First-principles data

Compound & System & Theory & Remark & Result \\
\hline
aqueous cleavage of the Si-O bond of Si(OH)2-O in the ring Si(OH)2O(Si(OH)2O)3 (a cluster model of SiO2) by HF2⁻ & 3 additional explicit water molecules, 1 M etchant, associative pathway, not the lowest path found & LC-ωPBE-D3(BJ)/SMD//B3LYP-D4 & this method missed its lab check & effective activation Gibbs energy at 25 °C (maximum rise above the lowest preceding minimum, reactants included) 57.3 kJ mol⁻¹ \\
splitting of Si(OH)$_3$-H at the Si-H bond by F⁻ under aqueous conditions & 3 additional explicit water molecules, 1 M etchant, associative mechanism & ωB97M-V/SMD//B3LYP-D4 & this method missed its lab check & effective activation Gibbs energy at 25 °C (maximum rise above the lowest preceding minimum, reactants included) 73.9 kJ mol⁻¹; common logarithm of the transition-state theory (TST) rate per bond per second in 1 molar etchant at 25 °C -0.1; log_10 of the second-order transition-state theory rate constant per bond in M⁻¹ s⁻¹ (25 °C, dilute limit) -0.1 \\
aqueous cleavage of the Sn-O bond of Sn(OH)3-OGa(OH)2(H2O) (a cluster model of an oxide of In, Ga, Zn or Sn, such as IGZO or ITO) by H3PO4 & explicit solvation by 3 extra H2O, etchant conc. 1 M, alternate mechanism to the lowest found, via initial addition of the new ligand to the metal & LC-ωPBE-D3(BJ)/SMD//B3LYP-D4 & this method missed its lab check; the metal has fewer neighbors than in many solids, so may react far more easily than its film; the metal may hold too few waters; ωB97M-V's barriers on metals are below measured ones; forms with a further bridge, which can be much lower, were left out & effective activation Gibbs energy at 25 °C (maximum rise above the lowest preceding minimum, reactants included) 54.6 kJ mol⁻¹ \\
Mo–O bond cleavage in MoO$_2$(OH)-OMoO$_2$OH (a cluster model of MoO$_3$) by H$_2$PO$_4$⁻ in aqueous solution & plus 3 explicit H2O, etchant conc. 1 M, route beginning with attachment of the incoming group to the metal & LC-ωPBE-D3(BJ)/SMD//B3LYP-D4 & this method missed its lab check; the vibrations don't confirm a saddle; the metal has fewer neighbors than in many solids, so may react far more easily than its film; the metal may hold too few waters; ωB97M-V's barriers on metals are below measured ones; forms with a further bridge, which can be much lower, were left out & effective activation Gibbs energy at 25 °C (maximum rise above the lowest preceding minimum, reactants included) 33.2 kJ mol⁻¹; common logarithm of the transition-state theory (TST) rate per bond per second in 1 molar etchant at 25 °C 7.0 \\
scission of the Si–Si bond in the Si native oxide model cluster SiH(OSiH$_3$)(SiH$_3$)-SiH$_3$ by aqueous OH⁻ & 3 additional explicit water molecules, 1 M etchant, associative mechanism & DLPNO-CCSD(T)/CBS//B3LYP-D4 plus ωB97M-V/SMD solvation & this method missed its lab check; rough, as its top isn't a saddle & effective activation Gibbs energy at 25 °C (maximum rise above the lowest preceding minimum, reactants included) 41.7 kJ mol⁻¹; common logarithm of the transition-state theory (TST) rate per bond per second in 1 molar etchant at 25 °C 5.5 \\
Ge-Cl cleavage by H2O(l) in Ge(OH)$_3$-Cl & neat H₂O, 3 added explicit H₂O, associative route other than the lowest-lying one located & ωB97M-V/SMD//B3LYP-D4 & this method missed its lab check & effective activation Gibbs energy at 25 °C (maximum rise above the lowest preceding minimum, reactants included) 28.6 kJ mol⁻¹ \\
phosphorus–oxygen bond rupture in a cluster model of P2O5–SiO2 glass, PO(OH)$_2$-OSi(OH)$_3$, through acid hydrolysis with the H$_3$O⁺ ion in aqueous media & 3 additional explicit water molecules, 1 M etchant, associative mechanism & LC-ωPBE-D3(BJ)/SMD//B3LYP-D4 & this method missed its lab check; probably too high, as the hydronium must stay beside the bond & effective activation Gibbs energy at 25 °C (maximum rise above the lowest preceding minimum, reactants included) 124.4 kJ mol⁻¹; common logarithm of the transition-state theory (TST) rate per bond per second in 1 molar etchant at 25 °C -9.0 \\
H$_3$PO$_4$-assisted hydrolysis of the Si–O bond in the SiO$_2$ cluster model Si(OH)F$_2$-OSiH$_3$ in aqueous solution & 3 additional explicit water molecules, 1 M etchant, associative mechanism & ωB97M-V/SMD//B3LYP-D4 & this method missed its lab check & effective activation Gibbs energy at 25 °C (maximum rise above the lowest preceding minimum, reactants included) 59.5 kJ mol⁻¹; common logarithm of the transition-state theory (TST) rate per bond per second in 1 molar etchant at 25 °C 2.4; log_10 of the second-order transition-state theory rate constant per bond in M⁻¹ s⁻¹ (25 °C, dilute limit) 2.4 \\
aqueous cleavage of the Ge-N bond of Ge(OH)3-NHGeH3 (a cluster model of germanium oxynitride) by HF2⁻ & 3 additional explicit water molecules, 1 M etchant, associative pathway, not the lowest path found & ωB97M-V/C-PCM//B3LYP-D4 & this method missed its lab check & effective activation Gibbs energy at 25 °C (maximum rise above the lowest preceding minimum, reactants included) 34.7 kJ mol⁻¹ \\
the aqueous cleavage of the Si-Si bond of Si(OH)-Si across the dimer of a nine-atom cage cut from Si(100) and capped with H (a cluster model of silicon) by HF2⁻ & 3 further explicit waters, etchant at 1 mol/L, associative path & PBE0-D3(BJ)/SMD//B3LYP-D4 & this method missed its lab check & effective activation Gibbs energy at 25 °C (maximum rise above the lowest preceding minimum, reactants included) 55.8 kJ mol⁻¹; common logarithm of the transition-state theory (TST) rate per bond per second in 1 molar etchant at 25 °C 3.0 \\
Si–O bond scission by water in the low-k SiOCH cluster model Si(CH$_3$)$_2$F–OSiH$_3$ under aqueous conditions & associative pathway in pure water, 3 extra explicit H2O & LC-ωPBE-D3(BJ)/SMD//B3LYP-D4 & this method missed its lab check; a lower path may exist & effective activation Gibbs energy at 25 °C (maximum rise above the lowest preceding minimum, reactants included) 104.4 kJ mol⁻¹; lg(k/s⁻¹) per bond from Eyring theory in pure H2O at 25 °C -5.5 \\
the aqueous cleavage of the Si-Si bond of SiH2F-SiH3 (a cluster model of silicon) by water & 3 further explicit waters, in pure water, associative path & ωB97M-V/SMD//B3LYP-D4 & this method missed its lab check; the vibrations don't confirm a saddle & effective activation Gibbs energy at 25 °C (maximum rise above the lowest preceding minimum, reactants included) 91.8 kJ mol⁻¹; lg(k/s⁻¹) per bond from Eyring theory in pure H2O at 25 °C -3.3 \\
the aqueous cleavage of the Si-Si bond of SiH2-SiH2 in the ring SiH2(SiH2)3 (a cluster model of amorphous silicon) by HF & 3 further explicit waters, etchant at 1 mol/L, associative path & LC-ωPBE-D3(BJ)/SMD//B3LYP-D4 & this method missed its lab check & effective activation Gibbs energy at 25 °C (maximum rise above the lowest preceding minimum, reactants included) 81.6 kJ mol⁻¹; common logarithm of the transition-state theory (TST) rate per bond per second in 1 molar etchant at 25 °C -1.5 \\
Ge–O scission by HF$_2$⁻(aq) in the Ge(OH)$_3$-OSiH$_3$ cluster representing the oxide of SiGe & 3 additional explicit water molecules, 1 M etchant, associative pathway, not the lowest path found & r²SCAN-D4/SMD//B3LYP-D4 & this method missed its lab check; the vibrations don't confirm a saddle & effective activation Gibbs energy at 25 °C (maximum rise above the lowest preceding minimum, reactants included) 31.5 kJ mol⁻¹ \\
aqueous cleavage of the Si-O bond of Si(CH3)(OH)2-OSiH3 (a cluster model of a low-k organosilicate) by HF with acetic acid & 3 extra explicit H2O, [preassociated etchant] = 1 M, associative mechanism & LC-ωPBE-D3(BJ)/SMD//B3LYP-D4 & this method missed its lab check & effective activation Gibbs energy at 25 °C (maximum rise above the lowest preceding minimum, reactants included) 61.4 kJ mol⁻¹; log10 of the Eyring rate constant per bond (s⁻¹) at 25 °C and 1 M preassociated etchant 2.0 \\
HO$_2$⁻-mediated Ge–Ge bond oxidation of the Ge model cluster Ge(GeH$_3$)F$_2$–GeH$_3$ in water & microsolvated by 3 additional H2O, c(etchant) = 1 mol/L, oxidation in multiple steps & PBE0-D3(BJ)/SMD//B3LYP-D4 & this method missed its lab check; ωB97M-V's barriers for Ge and SiGe are far above those from measured etch rates & Gibbs energy of activation at 25 °C taken as the largest increase from the reactants or any preceding minimum on or off the reaction path 66.3 kJ mol⁻¹; common logarithm of the transition-state theory (TST) rate per bond per second in 1 molar etchant at 25 °C 1.2 \\
aqueous cleavage of the Al-O bond of Al(OH)2(H2O)-OSi(OH)3 (a cluster model of a silicate of Al) by two HF & route starting with metal binding of the new group, in 1 M pre-associated etchant with 3 extra explicit solvent waters & ωB97M-V/C-PCM//B3LYP-D4 & this method missed its lab check; the metal has fewer neighbors than in many solids, so may react far more easily than its film; the metal may hold too few waters; ωB97M-V's barriers on metals are below measured ones; forms with a further bridge, which can be much lower, were left out & effective activation Gibbs energy at 25 °C (maximum rise above the lowest preceding minimum, reactants included) 45.7 kJ mol⁻¹; log10 of the Eyring rate constant per bond (s⁻¹) at 25 °C and 1 M preassociated etchant 4.8 \\
Zr–N bond breaking by HF$_2$⁻(aq) in the Zr(OH)$_3$-NH$_2$ cluster model of an oxidized Zr nitride surface & plus 3 explicit H2O, etchant conc. 1 M, route beginning with attachment of the incoming group to the metal & PBE0-D3(BJ)/SMD//B3LYP-D4 & this method missed its lab check; the metal has fewer neighbors than in many solids, so may react far more easily than its film; the metal may hold too few waters; ωB97M-V's barriers on metals are below measured ones & effective activation Gibbs energy at 25 °C (maximum rise above the lowest preceding minimum, reactants included) 43.4 kJ mol⁻¹; common logarithm of the transition-state theory (TST) rate per bond per second in 1 molar etchant at 25 °C 5.2 \\
the aqueous cleavage of the Ge-H bond of GeH(SiH3)2-H (a cluster model of SiGe) by HF2⁻ & 3 further explicit waters, etchant at 1 mol/L, direct path with no adduct & PBE0-D3(BJ)/SMD//B3LYP-D4 & this method missed its lab check; ωB97M-V's barriers for Ge and SiGe are far above those from measured etch rates & effective activation Gibbs energy at 25 °C (maximum rise above the lowest preceding minimum, reactants included) 136.6 kJ mol⁻¹; common logarithm of the transition-state theory (TST) rate per bond per second in 1 molar etchant at 25 °C -11.1 \\
HF-induced Si–Si bond scission in the silicon model cluster Si(SiH$_3$)F$_2$–SiH$_3$ in the aqueous phase & 2 additional explicit water molecules, 1 M etchant, associative mechanism & PBE0-D3(BJ)/SMD//B3LYP-D4 & this method missed its lab check & effective activation Gibbs energy at 25 °C (maximum rise above the lowest preceding minimum, reactants included) 91.8 kJ mol⁻¹; common logarithm of the transition-state theory (TST) rate per bond per second in 1 molar etchant at 25 °C -3.3 \\
aqueous cleavage of the Al-O bond of Al(OH)2(H2O)-OSi(OH)3 (a cluster model of a silicate of Al) by HO2⁻ (keeping its O-O bond) & plus 3 explicit H2O, etchant conc. 1 M, route beginning with attachment of the incoming group to the metal & ωB97M-V/SMD//B3LYP-D4 & this method missed its lab check; the metal has fewer neighbors than in many solids, so may react far more easily than its film; the metal may hold too few waters; ωB97M-V's barriers on metals are below measured ones; forms with a further bridge, which can be much lower, were left out & effective activation Gibbs energy at 25 °C (maximum rise above the lowest preceding minimum, reactants included) 70.6 kJ mol⁻¹; common logarithm of the transition-state theory (TST) rate per bond per second in 1 molar etchant at 25 °C 0.4 \\
aqueous Ga(OH)$_2$(H$_2$O)-NHGa(OH)$_2$(H$_2$O) + H$_2$SO$_4$ reaction (Ga–N cleavage, GaN cluster model) & route starting with metal binding of the new group, in 1 M pre-associated etchant with 3 extra explicit solvent waters & ωB97M-V/SMD//B3LYP-D4 & this method missed its lab check; the metal has fewer neighbors than in many solids, so may react far more easily than its film; the metal may hold too few waters; ωB97M-V's barriers on metals are below measured ones; forms with a further bridge, which can be much lower, were left out & effective activation Gibbs energy at 25 °C (maximum rise above the lowest preceding minimum, reactants included) 64.8 kJ mol⁻¹; log10 of the Eyring rate constant per bond (s⁻¹) at 25 °C and 1 M preassociated etchant 1.4 \\
aqueous cleavage of the Si-O bond of Si(OH)3-OSi(OH)3 (a cluster model of SiO2) by water (helped by NH4⁺) & 3 additional explicit water molecules, 1 M etchant, associative pathway, not the lowest path found & ωB97M-V/SMD//B3LYP-D4 & this method missed its lab check & effective activation Gibbs energy at 25 °C (maximum rise above the lowest preceding minimum, reactants included) 91.5 kJ mol⁻¹ \\
aq. H$_2$O$_2$ oxidation of GeH$_2$(OH)-TeGeH$_3$ (Ge-Te bond, GeTe cluster model) & microsolvated by 3 additional H2O, c(etchant) = 1 mol/L, oxidation in multiple steps & r²SCAN-D4/SMD//B3LYP-D4 & this method missed its lab check; B3LYP-D4 and ωB97M-V disagree, so the saddle may be misplaced & effective activation Gibbs energy at 25 °C (maximum rise above the lowest preceding minimum, reactants included) 55.4 kJ mol⁻¹; common logarithm of the transition-state theory (TST) rate per bond per second in 1 molar etchant at 25 °C 3.1 \\
cleavage of the Si–O bond in Si(OH)$_3$-OH by aqueous HF & no further explicit waters, etchant at 1 mol/L, associative path & ωB97M-V/SMD//B3LYP-D4 & this method missed its lab check & effective activation Gibbs energy at 25 °C (maximum rise above the lowest preceding minimum, reactants included) 94.2 kJ mol⁻¹; common logarithm of the transition-state theory (TST) rate per bond per second in 1 molar etchant at 25 °C -3.7; log_10 of the second-order transition-state theory rate constant per bond in M⁻¹ s⁻¹ (25 °C, dilute limit) -3.7 \\
HF-assisted hydrolysis of the Si–O bond in the SiO$_2$ cluster model Si(OSiH$_3$)F$_2$-OSiH$_3$ in aqueous solution & 3 additional explicit water molecules, 1 M etchant, associative pathway, not the lowest path found & PBE0-D3(BJ)/SMD//B3LYP-D4 & this method missed its lab check & effective activation Gibbs energy at 25 °C (maximum rise above the lowest preceding minimum, reactants included) 63.5 kJ mol⁻¹ \\
aqueous cleavage of the Si-H bond of Si-H on the dimer of a nine-atom cage cut from Si(100) and capped with H (a cluster model of silicon) by OH⁻ & 3 additional explicit water molecules, 1 M etchant, associative mechanism & LC-ωPBE-D3(BJ)/SMD//B3LYP-D4 & this method missed its lab check & effective activation Gibbs energy at 25 °C (maximum rise above the lowest preceding minimum, reactants included) 81.8 kJ mol⁻¹; common logarithm of the transition-state theory (TST) rate per bond per second in 1 molar etchant at 25 °C -1.5 \\
aqueous cleavage of the Sb-O bond of Sb(OH)2-OSb(OH)2 (a cluster model of the native oxide of a III-V compound of Sb) by HF & 3 additional explicit water molecules, 1 M etchant, associative mechanism & r²SCAN-D4/SMD//B3LYP-D4 & this method missed its lab check & Gibbs energy of activation at 25 °C taken as the largest increase from the reactants or any preceding minimum on or off the reaction path 29.3 kJ mol⁻¹; common logarithm of the transition-state theory (TST) rate per bond per second in 1 molar etchant at 25 °C 7.7 \\
aqueous-phase reaction of HF with the cyclic silicon nitride cluster Si(NH$_2$)$_2$NH(SiH$_2$NH)$_3$ that breaks the Si–N bond of Si(NH$_2$)$_2$-NH & 3 additional explicit water molecules, 1 M etchant, associative mechanism & LC-ωPBE-D3(BJ)/SMD//B3LYP-D4 & this method missed its lab check; probably overstates the barrier, as another protonated group would leave first; ωB97M-V's Si-N barriers are far below those from measured etch rates & effective activation Gibbs energy at 25 °C (maximum rise above the lowest preceding minimum, reactants included) 59.3 kJ mol⁻¹; common logarithm of the transition-state theory (TST) rate per bond per second in 1 molar etchant at 25 °C 2.4 \\
the aqueous cleavage of the Si-N bond of Si(NH2)3-NHSiF3 (a cluster model of silicon nitride) by HF & 3 further explicit waters, etchant at 1 mol/L, an alternative to the lowest path found, associative path & PBE0-D3(BJ)/SMD//B3LYP-D4 & this method missed its lab check; ωB97M-V's Si-N barriers are far below those from measured etch rates & effective activation Gibbs energy at 25 °C (maximum rise above the lowest preceding minimum, reactants included) 91.1 kJ mol⁻¹ \\
the aqueous cleavage of the Si-O bond of Si(CH3)-O at a corner of the cage Si4O6, whose other corners bear H (a cluster model of a low-k organosilicate) by acid hydrolysis with H3O⁺ & 3 further explicit waters, etchant at 1 mol/L, direct path with no adduct & r²SCAN-D4/SMD//B3LYP-D4 & this method missed its lab check; probably too high, as the hydronium must stay beside the bond & effective activation Gibbs energy at 25 °C (maximum rise above the lowest preceding minimum, reactants included) 73.9 kJ mol⁻¹; common logarithm of the transition-state theory (TST) rate per bond per second in 1 molar etchant at 25 °C -0.1 \\
the aqueous cleavage of the Ge-Ge bond of Ge(GeH3)2F-GeH3 (a cluster model of germanium) by F⁻ & 3 further explicit waters, etchant at 1 mol/L, associative path & ωB97M-V/C-PCM//B3LYP-D4 & this method missed its lab check; ωB97M-V's barriers for Ge and SiGe are far above those from measured etch rates & effective activation Gibbs energy at 25 °C (maximum rise above the lowest preceding minimum, reactants included) 115.2 kJ mol⁻¹; common logarithm of the transition-state theory (TST) rate per bond per second in 1 molar etchant at 25 °C -7.4 \\